Crystal; Symmetry; Method; Real part of the dielectric function at 633 nm; Absorptive part ε2 of the complex permittivity for 633 nm light
orthorhombic Y6In5Sn; Immm, no. 71; r2SCAN; -4.5; 24
ZrAuGe; Pnma; r2SCAN; 8.5; 22
tetragonal Sr2Pt3Sn4Ge; P-4m2, no. 115; r2SCAN; -6.5; 15
tetragonal BaCa5Mg4; P4/mmm, no. 123; r2SCAN; -7.7; 8.7
tetragonal AgIn4; I4/m, no. 87; r2SCAN; -39; 18
trigonal BaLaPt2Sb2; P-3m1, no. 164; r2SCAN+rVV10; 1.4; 9.1
orthorhombic PdPt14Sb; Cmmm, no. 65; r2SCAN; -19; 19
hexagonal Zr6CuIn2; P-62m, no. 189; r2SCAN; -2.7; 18
tetragonal Mg4Pd5Al; P4/mmm, no. 123; r2SCAN; -9.6; 7.5
rhombohedral Sc4RhIr2; R-3m, no. 166; r2SCAN; -4.3; 21
orthorhombic Ca5Zn6; Cmmm, no. 65; r2SCAN; -13; 7.9
orthorhombic Tb2OsB6; Pbam, no. 55; r2SCAN; 14; 14
monoclinic Y6P5Se; C2/m, no. 12; r2SCAN; 10; 7.0
tetragonal YSnS; P4/nmm, no. 129; r2SCAN; 1.0; 4.8
tetragonal Ag2SnBi; P4/mmm, no. 123; r2SCAN; -18; 20
tetragonal Pd4Pt4Ga; I4/mmm, no. 139; r2SCAN; -16; 18
ZrTaZn6; P4/mmm; r2SCAN; 0.51; 12
rhombohedral Ba2CuZn6Al; R-3m, no. 166; r2SCAN; -6.6; 21
orthorhombic LaIr2Ga5; Immm, no. 71; r2SCAN; -1.3; 19
orthorhombic PrNiGe2; Cmcm, no. 63; r2SCAN; 2.3; 17
hexagonal YAgGa; P-62m, no. 189; r2SCAN; 0.80; 14
orthorhombic Ba2AgZn5; Cmcm, no. 63; r2SCAN; -11; 14
Zr4CuAl; I422; r2SCAN; -5.0; 23
tetragonal AgAu6Al; P4/mmm, no. 123; r2SCAN; -10; 6.9